[PBE] HgZn3SeSTe2 in Cm: transverse sound velocity vt of the polycrystalline aggregate = 1.891 km/s, Debye temperature ΘD from the average sound velocity = 209.4 K